Calculated properties

crystal, symmetry, functional, result
Ca3AuTl, I4mm, r2SCAN, net magnetic moment μ 0.0 Bohr magnetons per atom
TlCu2PdO4, I4/mmm, HSE06+D3, max. atomic moment 0.66 Bohr magnetons; net magnetization 0.00 T; energy gain of the FM state over the most stable alternative spin configuration -35 meV per magnetic atom
AuPTe, P21, r2SCAN+rVV10, ΔE_f 0.0 eV per atom
MgGe2F6, C2/c, r2SCAN, net magnetic moment μ 0.0 Bohr magnetons per atom